Calculated properties

NaAl2As2 (R-3m) (lattice fixed to that of NaSn2As2) was studied in DFT (LDA), where its average DOS within approximately ±0.2 eV of the Fermi level equals 0.288 states/eV per atom.